[r2SCAN+rVV10] La3InTe2 (space group Immm, #71), (103) surface plane, outermost layer La3InTe2, subsurface La3InTe2: outward shift δz of outer La atoms with respect to mid-slab = -0.13 Å, outward shift δz of outer Te atoms with respect to mid-slab = 0.15 Å, outward shift δz of outer In atoms with respect to mid-slab = 0.01 Å
[DFT (r2SCAN)] TaH2 (space group Fm-3m, #225), (111) surface plane, outermost layer H, subsurface Ta: outward shift δz of outer H atoms with respect to mid-slab = 0.10 Å
[DFT (r2SCAN)] CuZn2(AsO4)2 (space group P-1, #2), (001) surface plane, outermost layer O, subsurface O and Zn: outward shift δz of outer O atoms with respect to mid-slab = 0.04 Å
[DFT (r2SCAN)] 3R-La2Ni7, (0001) surface plane, outermost layer a half layer of Ni, subsurface La: outward shift δz of outer Ni atoms with respect to mid-slab = -0.33 Å
[DFT (r2SCAN)] LaIrGe2 (space group Cmcm, #63), (001) surface plane, outermost layer LaIrGe2, subsurface LaIrGe2: outward shift δz of outer La atoms with respect to mid-slab = -0.21 Å, outward shift δz of outer Ir atoms with respect to mid-slab = -0.06 Å
[r2SCAN+U] ilmenite-type MnGeO3 (space group R-3, #148), (01-12) surface plane, outermost layer O, subsurface O and Mn: outward shift δz of outer O atoms with respect to mid-slab = -0.04 Å
[r2SCAN+rVV10] Cs2YbCl4 (space group I4/mmm), (110) surface, ending in half a plane of Cl over Cs2YbCl2: outward shift δz of outer Cl atoms with respect to mid-slab = -0.06 Å
[DFT (r2SCAN)] HfTe (space group P-6m2, #187), (0001) surface plane, outermost layer a half layer of Te, subsurface Hf: outward shift δz of outer Te atoms with respect to mid-slab = -0.05 Å